Task: estimate the LDA result for ordered Si<sub>0.75</sub>Ge<sub>0.25</sub>O<sub>2</sub> in P2, no. 3 (remark: doubtful: it includes the strain energy of another functional's geometry).
Answer: energy of mixing ΔE<sub>mix</sub> (reference states: GeO<sub>2</sub> and SiO<sub>2</sub>, both in space group Pbcn) 14.70 meV atom⁻¹